Within PBEsol, a sheet of TiVSe2Te2 (+2% biaxial strain in its plane) is found to have a magnetic moment of 0.22 μB/atom.
Hf₆AlC₇ in R3̄m was studied in SevenNet-0 (machine-learned potential), where its volume equals 12.2 Å³/atom.
Within r2SCAN, NaBiTe₂ in P4/mmm is found to have a volume of 31.7 Å³/atom.
Within PBEsol, ordered Sn₀.₅Ge₀.₂₅Si₀.₂₅ in P3m1 (+0.75% biaxial strain parallel to (0001)) is found to have an energy relative to the unstrained cell of 1.192 meV/atom and a mean in-plane stress, positive in tension of 0.944 GPa.